DFT results

Calculations on an O atom (bonded to 2 Si at 1.62 to 1.63 Å with an angle of 128°; 2.9 Å from the defect's centre; 2.1 Å into the amorphous SiO2 from the interface) at an O dangling bond (backed by one Si) with F in place of the O (charge 0; 3.9 Å into the amorphous SiO2 from the interface) in a stack of SiO2/Si(001) interface with DFT-HSE06 (remark: one small model of the interface) yield a ground-state intrinsic atomic orbital (IAO) charge on the oxygen atom of -0.91 e.